- Ge2TiSbTe5 (P3m1), -2% uniaxial strain along [11-20]: rev-vdW-DF2 volume 28 Å³/atom